Simulation summary

Crystal  Space group  Case  Functional  Remark  Result
bare W(110)  -  surface W atom (bonded to H and 10 W, and to B of the adsorbate; level with the adsorbate-free surface's top heavy atom; one of 3 alike) beside the adsorbed product of the step BH3 → BH2* + H*, coverage 0.88 per nm²  PBEsol ΔSCF on r²SCAN+rVV10 geometries  its lab check passed, but had no case like this; the product may have lower forms  binding energy of the W 4f7/2 photoemission line (zero at the Fermi level, calibrated using one measured line) 31.29 eV; XPS chemical shift of W 4f7/2 from the substrate component -0.10 eV
α-cristobalite SiO2(101) with 4.9 single silanols per nm²  -  band of the O-H stretch of OH bonded to Ru (one mode per cell) at the reacting site after the step O-Ru(C5H5)* + H2O + H2O → O-Ru(OH)* + CpH + H2O (earlier: RuCp2 binds at O-H and loses Cp as CpH), 1.6 nm² cell  rev-vdW-DF2  not checked against measurements; the product may have lower forms  IR intensity per cell with the field normal to the surface 11 km/mol
α-alumina  No. 167  point defect Te_O, net spin 1 μB at charge +5 and 0 μB at charge +4, in a metastable form at charge +4  r2SCAN  it has rearranged away from the named sites; an unsure charge correction; such values missed their lab check  E(q = +5, Req of q = +4) − E(q = +5, Req of q = +5) 1.25 eV; SHR in charge state +5, from the geometry of charge state +4 29; effective mode energy in charge state +5, one-dimensional +5/+4 configuration coordinate 34 meV; E(q = +4, Req of q = +5) − E(q = +4, Req of q = +4) 1.26 eV; SHR in charge state +4, from the geometry of charge state +5 25; effective mode energy in charge state +4, one-dimensional +5/+4 configuration coordinate 40 meV
In-Ga-Zn oxide (amorphous, 1:3:2 metal atomic ratio)  -  In atom (bonded to 5 O; to 6 O without the defect; 3.68 Å from the defect) at an O vacancy with one H 2.2 Å away (charge -1; as H on metal; the missing O was bonded to 3 Ga; the metals nearest to the vacant site are Ga at 1.6 Å, Ga at 1.6 Å, Ga at 2.5 Å, Ga at 3.2 Å and Ga at 3.3 Å)  r2SCAN  such values missed their lab check, which had only other elements; a learned potential made the glass; metals trap two of the electrons, and in HSE06 such forms are almost never as stable as charge +1  ¹¹⁵In quadrupole coupling C_Q (eQV_zz/h) -423 MHz; EFG asymmetry parameter η 0.56
monolayer of MoS2  -  one impact of a neutral 50 eV Ar atom, incident at 75° from the normal, on a line that passes 1.74 Å from S at the top and 1.81 Å from S at the top, slab at 0 K, depths below the host's highest atom, negative above it  r²SCAN molecular dynamics  one trajectory, not a mean  potential energy gained by the system at time 26 fs 0.52 eV; potential energy gained by the system at time 30.2 fs 0.58 eV; potential energy gained by the system at time 44.6 fs 4.07 eV; potential energy gained by the system at time 51.6 fs 2.36 eV; potential energy gained by the system at time 77.8 fs 3.33 eV; potential energy gained by the system at time 99.6 fs 2.39 eV
the reaction Ru(C2H5)Cp(CO)2* → Ru(C2H4)Cp(CO)2* + H* on Ru(10-15) precovered with 1.8 (Cp) per nm²  -  1.69 nm² cell  harmonic transition-state theory on optB88-vdW//rev-vdW-DF2  the same calculation in rev-vdW-DF2 missed its lab check on clean surfaces' barriers; the barrier may be far too high, as the path may not begin at the reactant's lowest pose; may be too fast, as any rise to the separated fragments isn't counted  log₁₀ of the forward rate constant kf (s⁻¹) at 200 °C 0.1; log₁₀ of the forward rate constant kf (s⁻¹) at 300 °C 2.2; log₁₀ of the forward rate constant kf (s⁻¹) at 400 °C 3.8; decadic logarithm of the reactive sticking coefficient at 300 °C in the absence of blocking by the layer 0.0
ruthenium aluminide  No. 221  pair of substitutional silicon (replacing aluminum) and interstitial oxygen atoms, CsCl type structure, 108-site supercell, 4.46 Å apart, sharing no host neighbours, O beside 2 Al and 2 Ru  PBEsol on rescaled r²SCAN geometries  not checked against measurements  Eb (positive if bound) 0.001 eV
4H-SiC(11-20) with 3.7 I per nm² adsorbed onto the initially bare surface  -  1.07 nm² cell  r²SCAN+rVV10  from a provisional projection  bond-averaged I-C ICOHP for added I atoms with C coordination number 1 -5.05 eV; ICOBI_avg (I–C) for added I with 1 I–C bonds 0.91
HfO2(001) (monoclinic phase, bare surface)  -  etch step Br2(g) → Br (on 1 Hf and 1 O) + Br (on 2 Hf), with the surface's Hf-O formed, and Hf-O parted (Br2 breaking its Br-Br bond), 1.06 nm² cell  r²SCAN+rVV10  the saddle covers only a later part of the step; the surface is metastable, as it has a lower form  q_Bader(Hf, reacting atom) at the TS 2.65 e; q_Bader(O, reacting atom) at the TS -1.03 e
hexagonal La2O3  P-3m1  Si on La's site next to a vacancy of La, charge -2, C1 but nearly Cs symmetry, atom: the defect's Si, with 4 O as neighbours  r2SCAN  -  Einstein frequency along the stiffest axis (all other atoms fixed) 658 cm-1; single-atom vibrational frequency along the axis of intermediate stiffness with all other atoms frozen 617 cm-1; lowest principal Einstein frequency of the atom with the rest of the lattice held fixed 586 cm-1
β-gallium oxide  -  point defect Ag_Ga, charge 0, spin 1, on the Ga site with 6 O at a mean 2.00 Å, about Cs symmetry  DD-PBE0 on HSE06 geometries  -  total spin-up minus spin-down population of the Ag atoms 0.86 electrons; total spin-up minus spin-down population of the Ga atoms 0.00 electrons; total spin-up minus spin-down population of the O atoms 1.14 electrons
atomic B adsorbate/Ir(100) system  -  -  RPBE//rev-vdW-DF2  the same calculation in rev-vdW-DF2 missed its lab check  energy of formation from BH3(g) and H2(g) -2.20 eV
reaction of adsorbed H2O with adsorbed iodine to form adsorbed HI and adsorbed OH on Al/Cu-terminated η2-CuAl(001), with cell axes ordered b < c < a  -  -  RPBE//rev-vdW-DF2  not checked against measurements  energy change of the surface reaction, each species adsorbed on its own 0.91 eV
bare (10-10)-oriented GaN surface  -  ordered monolayer of the sulfonic acid C10H5F17O3S (R-SO3H → RSO3* + H*, R = 1H,1H,2H,2H-perfluorodecyl, H* on a surface anion), 3.04 molecules per nm², 1 per cell  rev-vdW-DF2  this kind of calculation missed its lab check  molecular layer thickness, taken as the vertical distance from the uncoated surface's top atom to the layer's top atom, H not counted 13.6 Å
In-Ga-Zn oxide (amorphous, 3:1:1 metal atomic ratio)  -  Zn atom (bonded to 4 O; 3.57 Å from the defect) at an O vacancy (charge +2; the missing O was bonded to 3 In; nearest metals In at 2.2 Å, In at 2.5 Å, In at 3.1 Å, Ga at 3.5 Å and In at 3.5 Å)  r2SCAN  not checked against measurements; a learned potential made the glass; without the cell's charged background, about 0.2 eV higher per unit of positive charge; with the core hole its sign may differ  initial-state Zn 1s core-level binding energy shift relative to the Zn average in the defect-free film 0.10 eV; Zn 1s BE shift (initial state only, same atom, defective minus pristine) -0.05 eV
gaseous Mo(C2H4)(CO)3  -  name: tricarbonyl(ethylene)molybdenum  G0W0@ωB97X-D3(BJ)//ωB97X-D3(BJ)  not checked against measurements  vertical ionization energy from occupied level 19 (counted from the HOMO, degenerate levels as one) 34.1 eV
V adatom on Rh(111)  -  -  r²SCAN+rVV10  this method missed its lab check on barriers; the slab's magnetism may be an artefact  hopping diffusion barrier E_hop along the lowest-barrier direction 0.364 eV
(110) surface of silicon with every outermost atom terminated by a single hydrogen atom  -  etch step (*Si)(*SiH)2Si• + CH3F(g) → (*Si)(*SiH)2SiF + CH3(g) (the dangling bond taking F from CH3F), 1.25 nm² cell  HSE06-D3(BJ)//r²SCAN+rVV10  its k-points omit Γ, so the gap may be too wide  calculated HOMO–LUMO gap of the thin slab before the step, including surface states 1.57 eV; pre-reaction highest occupied energy level of the slab with respect to vacuum -5.28 eV; lowest unoccupied level of the slab relative to the vacuum level before reaction -3.71 eV; calculated electronic gap of the thin slab model at the TS geometry, counting surface states 1.12 eV; calculated band gap Eg of the thin slab after reaction (surface states included, any gas-phase product removed) 2.51 eV; position of the slab's highest occupied electronic level after the step and loss of any gaseous product (vacuum level set to zero) -5.69 eV
platinum dialuminide  No. 225  point defect Pd_Pt  optB86b-vdW on r²SCAN geometries  not checked against measurements  heat of solution of palladium (references: bulk Pd and bulk Pt) 0.83 eV
amorphous InGaZnO4 with 6.9 OH per nm²  -  reaction O-H* + O-TiCl3* → (O)2TiCl2* + HCl (later ligand exchange; following O-H* + TiCl4 → O-TiCl3* + HCl; the grafted Ti is bonded to one O and one OH of the surface), 1.16 nm² cell  transition-state theory on RPBE//r²SCAN+rVV10  r2SCAN+rVV10 missed its lab check on barriers; one patch of a glass that a learned potential made  log10 of the barrier-crossing rate constant (k in s⁻¹) at 100 °C 11.3; log10 of the barrier-crossing rate constant (k in s⁻¹) at 200 °C 11.6; log10 of the barrier-crossing rate constant (k in s⁻¹) at 300 °C 11.8; log10 of the barrier-crossing rate constant (k in s⁻¹) at 400 °C 11.9
zinc blende ZnS  No. 216  point defect P_S  HSE06  not converged with the cell's size; the host's gap may be too narrow; not checked against measurements  charge-state transition level (+/0) referenced to the VBM 0.46 eV; charge-state transition level (+/0) under the CBM 2.92 eV
cubic scandium oxide  -  point defect Mg_Sc, on the Sc site with 6 O neighbours at a mean 2.12 Å, net spin 1 μB at charge 0 and 0 μB at charge -1, in a metastable form at charge -1  r2SCAN  the same atoms are lower as another defect; such barriers missed their lab check, and real ones can be far lower  classical barrier for electron capture at charge state 0 (configuration-coordinate diagram) 2.07 eV
I in place of one Si atom 2.8 Å below the Si/Ti-terminated C54-TiSi2(131) surface  -  axes a < b < c  BEEF-vdW on rescaled rev-vdW-DF2 geometries  the same calculation in rev-vdW-DF2 missed its lab check on pure metals  E_sub (I from HI(g) − ½H2(g), Si to Si(s)) 2.63 eV; energy change on moving the impurity to this site from an equivalent site 4.6 Å below the surface 0.09 eV
free-standing (111) slab of polar orthorhombic (Pca21) Hf0.5Zr0.5O2 with 5 cation layers  -  polar axis c, Hf and Zr in alternate planes, with 1 × (O added as a peroxide) on each face per 45 Å² cell  LDA on r²SCAN+rVV10 geometries  not checked against measurements; it may have no barrier to the lower form; only metastable  difference in vacuum energy level, positively poled face minus negatively poled face -1.73 eV